Calculated properties

Within DFT-r2SCAN, NaPtAlO4 [Imma] is found to have an electron density-of-states effective mass of 2.9 m0, a NC (300 K) of 1.2e+20 cm^-3, a gap to the next-higher conduction band of 0.04 eV, a hole effective mass of 7.8 m0, a mh* (DOS) of 22 m0 and an effective density of states for holes at T = 300 K of 2.5e+21 cm^-3.
Within r2SCAN+rVV10, CsEuSiS4 [P212121] is found to have an electron effective mass of 14.00 m0.